Calculations on As1 Cu1 Si1 Zr1 [#129] with optB86b-vdW yield a density of states within about 0.2 eV of the Fermi level of 0.183 states/eV per atom.
With PBE0@PBE, we obtain for Al1 In1 O3 [#12] a calculated smallest direct gap of 5.189 eV.
With revPBE+D3, we obtain for the neutral Zn vacancy in ordered Zn0.25Cd0.75S [#215] (32-atom simulation cell) (remark: doubtful: the moment doesn't fit the electron count, so bands are partly filled on this k-mesh) a calculated widest gap near the Fermi level of 1.438 eV and a calculated gap between filled and empty levels of 0.000 eV.
With PBE, we obtain for a neutral Sb antisite on the Al site (next to 3 As and 1 Sb) in ordered AlAs0.5Sb0.5 [#160] (28-atom simulation cell) a mean outward shift of the defect site's first shell of neighbours of 0.261 Å and a largest shift of a host atom of 0.332 Å.
Calculations on the (010) surface of fergusonite YNbO4 [C2/c] (10.9 Å film) with HSE06@PBE yield an electron affinity of 2.79 eV.
Calculations on Ga1 Sb1 [#119] with LDA yield a density of states within about 0.4 eV of the Fermi level of 0.399 states/eV per atom.
Calculations on Fe1 Ni4 [#12] with MACE-MPA-0 (machine-learned potential) (remark: without LO-TO splitting) yield a top optical phonon of 252 cm⁻¹.
Calculations on Cs2KRbS6 [Cm] with PBEsol yield a lattice constant a of 10.24 Å, a lattice constant b of 7.630 Å, a lattice constant c of 7.750 Å, a density of 3.197 g/cm³, a mean distance to the nearest neighbour of 2.569 Å and a β of the conventional cell of 90.33 °.
Calculations on a neutral N vacancy (site 4 of 8) in SiGe5N8 [Pm] (28-atom cell, from the pure elements) with PBE yield a defect formation energy of 2.39 eV.
Calculations on a neutral Ga self-interstitial in Au1 Ga1 Te2 [#156] (36-atom simulation cell) with LDA yield a largest shift of a host atom of 0.203 Å.
With MACE-MPA-0 (machine-learned potential), we obtain for the neutral O vacancy (next to 1 Al and 2 Ta) in Al1 O4 Ta1 [#13] (24-atom cell, chemical potentials of the pure elements) a defect formation energy of 5.69 eV.
Calculations on a neutral Ga antisite on the As site (site 1 of 6) in Al5 As6 Ga1 [#156] (48-atom cell, chemical potentials of the pure elements) with PBE (remark: doubtful) yield a defect formation energy of 2.68 eV.
Calculations on a nanosheet of Ag2 Cl6 Re1 [#148] (number of layers: 2) with rev-vdW-DF2 yield an ionization potential of 6.34 eV.
Calculations on Cr on the Bi site (site 1 of 2) in Bi2 Se3 [#62] (Cr doping level: 12.5%) with r²SCAN+rVV10 yield a net spin moment of the cell of 3 μB and a largest spin moment on one atom of 3.254 μB.
Calculations on a neutral B vacancy in BN [Fmm2] (under +0.75% of biaxial strain in the (010) plane, 24-atom cell, B-rich) with PET-OMat-S (machine-learned potential) (remark: doubtful: it includes the strain energy of another functional's geometry) yield a defect formation energy of 9.97 eV.
With PBE, we obtain for Ba1 S1 Se1 [#9] a calculated band gap of 1.08 eV.